Calculated properties

Si2GeP3, isolated sheet by GGA-PBEsol -> mixing energy relative to isostructural GeP and SiP sheets 3.751 meV atom⁻¹
SiGe5P6, sheet by GGA-PBEsol -> mixing energy relative to isostructural GeP and SiP sheets 1.792 meV atom⁻¹